the gas-phase dissociation Rh(acac)3⁻ → Rh(acac)2 + acac⁻ (acac: acetylacetonato) was studied in ωB97M-V//ωB97X-D3(BJ) (remark: not checked against measurements), where its 0 K dissociation energy equals 0.89 eV.
The reaction [C7H17NO2Si]H* + MoCl5 → [C7H17NO2Si]MoCl4* + HCl at a full inhibitor layer of (3-aminopropyl)triethoxysilane (bound by APTES + H* → SiC7H18NO2* + C2H6O; 1.4 per nm²) on amorphous SiO2 with 4.1 OH per nm² (1.45 nm² cell, gas at 10 Pa) was studied in transition-state theory on optB88-vdW//r2SCAN+rVV10 (remark: not checked against measurements; an unconfirmed saddle; one patch of a glass that a learned potential made; the slab has a lower form; with estimated vibrations), where its Arrhenius parameter Ea for the rate constant from the adsorbed state at 400 °C equals 0.43 eV, its lg(k/s⁻¹) for the reaction starting from the adsorbed state, 400 °C equals 9.6, its log10 of the back-reaction rate constant in s⁻¹ at 400 °C equals 8.9 and its log10 of the reactive sticking probability at 400 °C equals -1.5.
*CH3N → *CH3 + *N on TaSi2(10-12) (Si-terminated) was studied in harmonic transition-state theory on r2SCAN+rVV10//rev-vdW-DF2 (remark: the same calculation in rev-vdW-DF2 missed its lab check on barriers; the surface itself rearranges), where its log10 of the rate constant of the forward reaction in s⁻¹ at 200 °C equals -6.0, its log10 of the rate constant of the forward reaction in s⁻¹ at 300 °C equals -2.5, its log10 of the rate constant of the forward reaction in s⁻¹ at 400 °C equals 0.0 and its log10 of the reverse rate constant in s⁻¹ at 300 °C, per site at unit coverages equals -6.9.
A Zn atom (neighbours O at 1.92, 1.94, 1.98 and 2.08 Å; nearest metal Ga at 2.90 Å; 6.51 Å from the defect) at an O vacancy holding one H (charge 0; as H on metal; the missing O was bonded to 2 Ga and 1 Zn; nearest metals Zn at 1.6 Å, Ga at 1.9 Å, Ga at 2.2 Å, Zn at 3.3 Å and Zn at 3.6 Å) in amorphous Ga-Zn oxide (Ga:Zn = 2:1) was studied in DFT (r2SCAN) (remark: not checked against measurements; a learned potential made the glass; the isotropic part lacks core polarization; this form is never the stable one in HSE06), where its isotropic part of the ⁶⁷Zn hyperfine interaction equals 9.7 MHz, its ⁶⁷Zn hyperfine coupling Axx (smallest-magnitude principal value) equals 8.9 MHz, its ⁶⁷Zn hyperfine coupling Ayy (intermediate-magnitude principal value) equals 9.1 MHz and its ⁶⁷Zn hyperfine tensor eigenvalue of greatest magnitude equals 11.1 MHz.
Within rev-vdW-DF2, COH adsorbed on the (111) facet of CoSi2 with Si as the terminating layer (remark: this method missed its lab check) is found to have a formation energy (gas-phase references: CH4, H2O, H2) of 2.23 eV.
An O atom (bonded to 3 Ga and 1 Zn at 1.87 to 2.15 Å) in amorphous multicomponent oxide with In, Ga and Zn cations in a mole ratio of 1:2:1 (defect-free, melt-quenched sample 3) was studied in LAK on r2SCAN geometries (remark: such values missed their lab check; a learned potential made the glass), where its oxygen-17 quadrupolar coupling C_Q equals 3.36 MHz.
An H atom (neighbours Zn at 1.66 Å (which has 4 O), Ga at 1.92 Å (4 O); nearest O at 2.10 and 2.51 Å) with the most spin in its sphere at interstitial H (charge 0; as H on metal; nearest metals Zn at 1.7 Å, Ga at 1.9 Å, In at 2.9 Å, Ga at 3.1 Å and In at 3.1 Å) in amorphous In-Ga-Zn oxide (In:Ga:Zn = 2:2:1) was studied in DFT (r2SCAN) (remark: a learned potential made the glass; the structure isn't a minimum in HSE06; this form is never the stable one in HSE06), where its local s spin magnetization inside the PAW sphere equals 0.164 electrons.
Within r2SCAN-D4//PBE0-D3(BJ), the gas-phase reaction Zr(OMe)4(PH3) → Zr(OMe)4 + PH3 (remark: not checked against measurements) is found to have a bond dissociation enthalpy (BDE) at 298 K of 13.2 kJ/mol.